The F-O pair (F(i)–O(C)) in 4H-silicon carbide (4H polytype, charge 0, Cs symmetry, local vibrational mode: the only one, an asymmetric Si-O-Si stretch) was studied in DFT (r2SCAN) (remark: may depend on the cell's size and k-points), where its isotope shift of the harmonic wavenumber (¹⁸O in place of ¹⁶O at the defect's O) equals -43.4 cm-1.